Relaxed structures from a DFT study of interstitial Cu at the As core of the perfect 60° dislocation in AlAs (F-43m)

They can include metastable forms and reference structures, such as a clean host or a free molecule. Learned potentials proposed many of the starting structures, and made any amorphous part.

The defect in the dipole's cell (Al288As288Cu, charge +1), relaxed in r2SCAN:
577
Lattice="18.933 -19.7561 -0.9002 22.6942 19.7561 0.4501 0 0 16.0645" pbc="T T T"
As 24.835 -0.434 -0.248
As 23.034 -3.709 0.006
Al 18.342 -2.873 -0.005
Al 25.342 -2.869 0.002
Al 23.198 -6.174 0.134
As 16.093 -3.738 0.093
As 20.66 -16.873 0.196
Al 23.031 -16.029 0.191
As 23.2 -13.563 0.226
As 25.622 -10.284 0.225
Al 20.942 -9.456 0.218
As 20.888 -6.993 0.161
As 27.974 -6.926 0.19
Al 16.269 -6.187 0.226
Al 30.311 -5.998 0.246
As 30.358 -3.431 0.154
Al 16.134 -16.056 0.262
As 16.29 -13.6 0.325
Al 25.56 -12.775 0.252
Al 18.592 -12.748 0.261
As 18.636 -10.289 0.267
Al 27.964 -9.447 0.265
Al 14.067 -9.479 0.381
As 14.004 -7.045 0.385
Al 11.628 -3.012 0.397
Al 32.896 -2.765 0.447
As 11.141 -0.628 0.351
As 11.78 -10.297 0.504
Al 9.459 -6.376 0.607
As 40.445 -0.439 0.587
Al 35.963 0.435 0.64
As 7.14 -7.058 0.715
As 9.454 -3.987 0.724
As 33.573 -0.367 0.705
As 36.521 2.855 0.778
Al 5.155 -2.845 0.858
Al 32.19 3.948 0.947
Al 34.489 7.045 0.895
As 5.746 -0.43 1.039
Al 8.196 0.337 1
Al 1.173 0.453 1.01
As 32.172 6.349 0.999
As 8.874 2.751 1.109
As 29.927 3.117 1.063
Al 29.846 10.284 1.097
As 11.336 6.021 1.247
Al 27.584 7.083 1.17
As 13.675 9.458 1.249
As 27.544 9.506 1.192
Al 11.371 3.487 1.261
As 25.331 6.188 1.295
Al 13.671 6.942 1.309
As 20.685 9.452 1.327
Al 16.023 10.279 1.311
Al 22.992 10.292 1.293
As 16.085 12.764 1.311
As 23.045 12.75 1.321
Al 18.444 13.568 1.345
Al 25.35 13.607 1.273
As 25.53 16.062 1.349
As 16.275 2.854 1.441
Al 25.465 3.743 1.358
As 18.421 6.161 1.374
Al 20.73 6.99 1.359
As 18.643 16.032 1.402
Al 21.015 16.882 1.399
As 23.223 2.859 1.464
Al 18.583 3.698 1.463
As 14.469 -0.507 1.607
As 21.366 -0.438 1.748
As 28.274 -0.369 1.734
Al 16.71 0.409 1.671
Al 23.631 0.423 1.718
As 19.522 -3.712 2.025
Al 21.805 -2.878 1.982
Al 30.258 0.924 2.006
As 26.628 -3.658 2.051
Al 14.929 -2.912 2.089
Al 28.971 -2.767 2.097
Al 19.548 -16.037 2.215
Al 22.05 -12.743 2.237
As 22.109 -10.275 2.226
Al 24.438 -9.46 2.223
As 17.422 -7.006 2.235
As 24.407 -6.981 2.155
Al 19.707 -6.169 2.159
Al 26.734 -6.141 2.176
As 17.219 -16.91 2.254
As 19.724 -13.577 2.259
Al 15.191 -12.738 2.342
As 29.124 -10.342 2.288
Al 17.491 -9.458 2.278
As 31.48 -6.899 2.28
As 15.203 -10.296 2.374
Al 12.86 -6.253 2.413
Al 33.861 -6.143 2.415
As 12.735 -3.824 2.406
Al 10.631 -9.528 2.533
As 34.027 -3.66 2.462
Al 36.462 -2.87 2.517
As 10.602 -7.122 2.594
As 37.017 -0.445 2.636
Al 39.389 0.418 2.615
Al 6.047 -6.218 2.745
As 6.124 -3.782 2.844
Al 8.435 -3.102 2.762
Al 32.658 0.697 2.753
Al 35.52 3.786 2.805
As 33.229 3.065 2.928
As 35.591 6.215 2.884
As 2.227 -0.41 3.006
Al 4.578 0.459 2.985
Al 31.034 7.111 3.028
As 8.958 -0.71 3.059
As 5.237 2.869 3.092
Al 7.681 3.603 3.102
Al 28.779 3.909 3.099
As 30.998 9.52 3.086
As 7.787 6.096 3.162
As 28.742 6.318 3.161
Al 10.16 6.883 3.244
Al 12.507 10.324 3.242
Al 26.411 10.316 3.216
As 12.702 2.767 3.296
As 14.894 6.143 3.338
Al 24.177 7.01 3.308
As 17.195 9.449 3.327
As 24.126 9.46 3.293
Al 19.525 10.272 3.336
As 26.437 12.754 3.267
Al 21.915 13.577 3.337
As 26.613 2.905 3.368
Al 15.028 3.667 3.409
As 21.894 6.16 3.371
Al 17.226 6.976 3.371
As 19.587 12.737 3.35
As 22.111 16.036 3.398
Al 24.444 16.91 3.364
Al 13.228 0.342 3.503
As 19.774 2.859 3.497
Al 22.055 3.704 3.459
As 17.881 -0.437 3.74
Al 20.158 0.414 3.72
Al 27.055 0.494 3.696
As 24.832 -0.435 3.761
As 23.03 -3.708 4.016
Al 18.336 -2.871 4.013
Al 25.339 -2.869 4.015
Al 23.196 -6.173 4.146
As 16.09 -3.738 4.115
As 20.662 -16.879 4.214
Al 23.032 -16.043 4.209
As 23.2 -13.575 4.242
As 25.622 -10.293 4.236
Al 20.941 -9.456 4.231
As 20.887 -6.993 4.171
As 27.974 -6.931 4.205
Al 16.265 -6.187 4.245
As 30.358 -3.434 4.17
As 11.149 -0.632 4.183
Al 16.136 -16.059 4.273
As 16.292 -13.605 4.33
Al 18.593 -12.75 4.274
Al 25.56 -12.788 4.261
As 18.636 -10.29 4.277
Al 27.963 -9.454 4.276
Al 30.31 -6.001 4.261
Al 14.067 -9.485 4.396
As 14.004 -7.052 4.404
As 11.779 -10.296 4.523
Al 11.607 -3.033 4.45
Al 32.896 -2.767 4.463
Al 9.454 -6.373 4.626
As 40.461 -0.442 4.615
As 7.136 -7.056 4.733
As 9.43 -3.983 4.742
As 33.574 -0.368 4.72
Al 35.965 0.433 4.656
As 36.522 2.852 4.793
Al 5.112 -2.876 4.87
Al 34.488 7.046 4.912
As 5.523 -0.439 5.008
Al 7.872 0.287 5.001
Al 1.198 0.445 5.048
Al 32.19 3.947 4.963
As 32.171 6.348 5.015
As 29.928 3.116 5.078
Al 29.843 10.286 5.114
As 8.8 2.695 5.166
Al 27.583 7.084 5.186
As 27.542 9.507 5.209
Al 11.376 3.395 5.279
As 11.325 5.959 5.272
As 25.331 6.188 5.311
Al 13.656 6.913 5.329
As 13.668 9.437 5.266
As 20.678 9.443 5.343
Al 16.015 10.267 5.328
Al 22.985 10.285 5.309
As 23.033 12.742 5.337
As 16.082 12.755 5.328
Al 25.336 13.597 5.289
Al 25.464 3.743 5.373
As 18.411 6.148 5.391
Al 20.722 6.982 5.376
Al 18.442 13.563 5.363
As 18.645 16.029 5.42
As 25.494 16.049 5.364
Al 21.019 16.88 5.42
As 16.252 2.834 5.459
As 23.223 2.859 5.479
Al 18.566 3.683 5.484
As 14.355 -0.505 5.699
As 28.271 -0.37 5.748
Al 16.636 0.382 5.706
Al 23.634 0.423 5.729
As 21.372 -0.439 5.754
Cu 10.46 0.883 5.869
As 19.527 -3.713 6.037
Al 21.808 -2.879 5.996
Al 30.257 0.921 6.018
As 26.626 -3.66 6.064
Al 14.917 -2.905 6.104
Al 28.969 -2.768 6.111
Al 19.548 -16.038 6.232
As 22.107 -10.276 6.24
Al 24.437 -9.462 6.233
As 17.429 -7.011 6.245
As 24.405 -6.982 6.167
Al 19.711 -6.17 6.171
Al 26.732 -6.142 6.189
As 17.218 -16.907 6.271
As 19.723 -13.577 6.275
Al 22.05 -12.744 6.251
As 29.124 -10.343 6.299
Al 17.495 -9.464 6.29
As 31.48 -6.899 6.295
Al 15.196 -12.756 6.351
As 15.214 -10.321 6.373
Al 12.851 -6.268 6.428
Al 33.861 -6.143 6.43
As 12.73 -3.837 6.435
As 34.029 -3.661 6.478
Al 36.464 -2.87 6.534
Al 10.627 -9.528 6.552
As 10.59 -7.12 6.617
Al 39.392 0.419 6.634
As 37.019 -0.445 6.653
Al 6.047 -6.201 6.76
Al 8.441 -3.032 6.766
Al 32.657 0.694 6.767
Al 35.52 3.782 6.819
As 6.136 -3.765 6.853
As 33.228 3.063 6.943
As 35.592 6.209 6.897
As 8.903 -0.65 6.95
Al 31.032 7.109 7.044
As 2.256 -0.413 7.06
Al 4.625 0.44 7.093
As 5.224 2.864 7.121
Al 28.778 3.908 7.114
As 30.996 9.518 7.102
Al 7.654 3.613 7.178
As 7.781 6.104 7.177
As 28.741 6.317 7.176
Al 26.412 10.32 7.232
Al 10.156 6.883 7.251
Al 24.178 7.012 7.323
As 17.187 9.434 7.343
As 24.127 9.462 7.309
Al 12.506 10.323 7.254
As 26.439 12.759 7.281
As 12.633 2.646 7.368
As 26.613 2.905 7.382
Al 14.988 3.613 7.429
As 14.874 6.103 7.356
As 21.895 6.161 7.386
Al 17.211 6.955 7.387
Al 19.519 10.264 7.352
As 19.584 12.732 7.367
Al 21.913 13.575 7.356
As 22.112 16.034 7.42
Al 24.445 16.911 7.395
As 19.775 2.859 7.512
Al 22.056 3.705 7.474
As 17.901 -0.44 7.737
Al 20.171 0.414 7.723
Al 27.054 0.493 7.71
As 24.831 -0.436 7.775
Al 13.177 0.2 7.763
As 23.03 -3.709 8.031
Al 18.345 -2.875 8.025
Al 25.339 -2.87 8.03
As 16.1 -3.741 8.119
As 20.655 -16.876 8.236
Al 23.024 -16.038 8.231
Al 20.941 -9.456 8.246
As 20.886 -6.993 8.187
As 27.974 -6.929 8.218
Al 23.196 -6.174 8.161
As 30.357 -3.433 8.185
Al 16.135 -16.057 8.292
As 23.199 -13.57 8.259
Al 18.592 -12.75 8.29
Al 25.557 -12.776 8.274
As 18.635 -10.29 8.294
As 25.619 -10.285 8.251
Al 27.962 -9.45 8.287
Al 16.274 -6.192 8.253
Al 30.31 -6 8.275
As 16.29 -13.601 8.351
Al 14.08 -9.528 8.394
As 14.032 -7.109 8.38
As 11.781 -10.307 8.533
Al 11.625 -3.068 8.49
Al 32.896 -2.766 8.478
Al 9.441 -6.354 8.645
As 40.46 -0.439 8.637
As 7.13 -7.058 8.747
As 11.106 -0.691 8.731
As 33.574 -0.368 8.735
Al 35.965 0.433 8.671
As 9.412 -3.959 8.757
As 36.522 2.853 8.809
Al 5.146 -2.838 8.882
Al 34.487 7.037 8.925
Al 8.211 0.315 9.029
Al 32.189 3.944 8.978
As 32.169 6.344 9.03
As 5.741 -0.431 9.074
Al 1.196 0.446 9.078
As 29.926 3.115 9.093
Al 29.841 10.285 9.128
As 8.852 2.742 9.174
Al 27.583 7.083 9.202
As 27.54 9.505 9.224
Al 11.333 3.465 9.311
As 11.332 6.004 9.286
As 25.331 6.188 9.326
Al 13.665 6.93 9.342
As 13.673 9.448 9.28
Al 16.02 10.273 9.343
Al 22.989 10.291 9.324
As 16.085 12.76 9.343
Al 25.346 13.608 9.304
Al 25.465 3.742 9.388
As 18.417 6.158 9.406
Al 20.727 6.988 9.39
As 20.682 9.449 9.359
As 23.042 12.749 9.353
Al 18.444 13.566 9.379
As 18.647 16.031 9.439
As 25.524 16.062 9.382
Al 21.021 16.882 9.441
As 16.261 2.841 9.479
As 23.224 2.858 9.493
Al 18.571 3.696 9.496
Al 16.76 0.404 9.741
Al 23.635 0.422 9.744
As 14.533 -0.502 9.785
As 21.373 -0.439 9.77
As 28.27 -0.371 9.762
Al 21.81 -2.879 10.012
Al 30.256 0.92 10.03
As 19.528 -3.714 10.055
As 26.626 -3.659 10.079
Al 14.964 -2.932 10.136
Al 28.969 -2.768 10.126
Al 24.436 -9.457 10.25
As 24.405 -6.98 10.184
Al 19.711 -6.171 10.19
Al 26.732 -6.14 10.204
As 17.215 -16.904 10.29
Al 19.544 -16.033 10.251
As 19.722 -13.573 10.292
Al 22.049 -12.741 10.268
As 22.107 -10.273 10.257
As 29.123 -10.325 10.315
Al 17.492 -9.463 10.307
As 17.426 -7.011 10.263
As 31.481 -6.893 10.31
Al 15.193 -12.748 10.374
As 15.208 -10.311 10.405
Al 12.904 -6.389 10.419
Al 33.863 -6.139 10.446
As 12.831 -3.999 10.373
As 34.028 -3.658 10.494
Al 10.624 -9.539 10.56
As 10.602 -7.134 10.614
Al 36.463 -2.868 10.551
As 37.016 -0.443 10.671
Al 39.388 0.422 10.653
Al 6.039 -6.223 10.778
Al 8.397 -3.105 10.806
Al 32.654 0.695 10.781
Al 35.519 3.784 10.836
As 6.097 -3.787 10.877
As 35.591 6.211 10.914
As 33.227 3.063 10.959
As 2.292 -0.409 11.072
Al 4.672 0.444 11.076
As 5.236 2.874 11.134
Al 28.778 3.906 11.13
Al 31.031 7.104 11.059
As 30.992 9.512 11.115
As 8.877 -0.695 11.152
Al 7.663 3.634 11.162
As 7.783 6.123 11.19
As 28.74 6.314 11.192
Al 26.41 10.315 11.248
As 11.284 -0.961 11.311
Al 10.154 6.908 11.265
Al 24.18 7.012 11.339
As 24.126 9.461 11.325
Al 12.509 10.332 11.269
As 26.432 12.752 11.299
As 12.671 2.783 11.385
As 26.613 2.904 11.398
As 14.894 6.143 11.372
As 21.896 6.164 11.401
Al 17.228 6.978 11.403
As 17.197 9.452 11.359
Al 19.528 10.275 11.368
As 19.592 12.741 11.384
Al 21.922 13.581 11.372
As 22.127 16.04 11.437
Al 24.464 16.916 11.408
As 19.781 2.862 11.525
Al 15.024 3.667 11.455
Al 22.061 3.709 11.489
Al 13.265 0.397 11.691
Al 27.056 0.492 11.727
As 17.946 -0.438 11.785
As 24.833 -0.436 11.792
Al 20.203 0.421 11.758
As 23.032 -3.709 12.049
Al 25.34 -2.869 12.047
Al 18.363 -2.876 12.053
As 20.66 -16.872 12.249
Al 23.031 -16.035 12.243
As 20.887 -6.992 12.205
As 27.973 -6.923 12.235
Al 23.197 -6.174 12.179
As 16.12 -3.751 12.157
As 30.356 -3.43 12.201
Al 16.132 -16.053 12.31
As 23.2 -13.567 12.275
Al 25.558 -12.769 12.291
Al 18.59 -12.746 12.307
As 18.634 -10.287 12.312
As 25.62 -10.279 12.268
Al 20.941 -9.455 12.264
Al 27.962 -9.442 12.305
Al 16.278 -6.2 12.278
Al 30.31 -5.997 12.291
Al 11.652 -3.176 12.334
As 16.288 -13.598 12.372
Al 14.078 -9.513 12.437
As 14.026 -7.089 12.449
As 11.78 -10.302 12.549
Al 32.893 -2.765 12.494
Al 9.46 -6.385 12.65
As 40.469 -0.437 12.648
Al 35.956 0.436 12.686
As 7.14 -7.061 12.761
As 9.437 -3.991 12.76
As 33.567 -0.366 12.752
As 36.519 2.855 12.827
Al 5.157 -2.844 12.916
Al 34.488 7.041 12.942
Al 32.189 3.945 12.995
As 32.17 6.345 13.047
As 5.746 -0.418 13.096
Al 1.21 0.449 13.081
As 29.927 3.115 13.111
Al 29.844 10.281 13.145
Al 8.151 0.42 13.158
As 8.86 2.802 13.186
Al 27.585 7.083 13.218
As 27.543 9.505 13.24
As 11.333 6.041 13.302
As 25.332 6.189 13.342
As 13.677 9.462 13.297
Al 22.993 10.294 13.342
Al 25.35 13.611 13.324
Al 11.369 3.519 13.35
Al 25.467 3.744 13.405
As 18.422 6.162 13.422
Al 13.674 6.948 13.361
Al 20.732 6.992 13.407
As 20.686 9.453 13.376
Al 16.025 10.282 13.36
As 16.088 12.767 13.359
As 23.046 12.752 13.37
Al 18.448 13.57 13.395
As 25.53 16.068 13.405
As 16.275 2.857 13.496
As 23.227 2.86 13.509
Al 18.586 3.699 13.513
As 18.65 16.035 13.453
Al 21.026 16.885 13.453
As 14.462 -0.497 13.704
Al 16.713 0.414 13.731
As 21.392 -0.439 13.797
As 28.269 -0.37 13.782
Al 23.649 0.425 13.767
Al 21.818 -2.88 14.034
As 19.537 -3.716 14.08
As 26.626 -3.658 14.098
Al 14.932 -2.919 14.128
Al 28.969 -2.767 14.144
Al 30.254 0.922 14.055
As 24.406 -6.98 14.203
Al 19.715 -6.173 14.21
Al 26.733 -6.14 14.224
As 17.216 -16.903 14.304
Al 19.545 -16.03 14.263
As 19.722 -13.571 14.308
Al 22.049 -12.738 14.283
As 22.107 -10.271 14.274
As 29.124 -10.316 14.334
Al 17.494 -9.464 14.328
Al 24.438 -9.458 14.27
As 17.431 -7.012 14.287
As 31.482 -6.889 14.327
Al 15.193 -12.748 14.397
As 15.21 -10.31 14.434
Al 12.863 -6.26 14.449
As 12.734 -3.826 14.415
Al 33.863 -6.137 14.462
As 34.027 -3.656 14.509
Al 10.633 -9.532 14.578
As 10.604 -7.125 14.638
Al 36.461 -2.867 14.564
As 37.01 -0.442 14.681
Al 39.379 0.425 14.656
Al 6.054 -6.215 14.792
Al 8.457 -3.101 14.815
Al 32.654 0.696 14.802
As 6.143 -3.776 14.893
Al 35.518 3.785 14.854
As 35.591 6.213 14.932
As 33.227 3.064 14.977
As 9.077 -0.733 15.075
As 2.288 -0.407 15.082
Al 4.668 0.448 15.105
As 5.241 2.878 15.148
Al 28.779 3.908 15.147
Al 31.034 7.109 15.076
As 30.999 9.518 15.133
Al 7.668 3.654 15.19
As 7.785 6.137 15.211
As 28.742 6.317 15.209
Al 10.156 6.921 15.291
As 24.13 9.464 15.341
Al 12.51 10.337 15.288
Al 26.415 10.318 15.264
As 26.444 12.758 15.314
As 12.688 2.753 15.37
As 26.613 2.905 15.416
As 14.896 6.143 15.387
As 21.899 6.164 15.418
Al 17.229 6.978 15.419
Al 24.182 7.014 15.356
As 17.198 9.453 15.375
Al 19.528 10.275 15.385
As 19.591 12.741 15.399
Al 21.921 13.581 15.387
Al 24.458 16.918 15.425
As 19.785 2.863 15.543
Al 15.019 3.664 15.465
Al 22.064 3.709 15.505
As 22.123 16.04 15.451
Al 13.188 0.306 15.603
Al 27.057 0.494 15.748
As 17.919 -0.435 15.773
Al 20.186 0.419 15.761
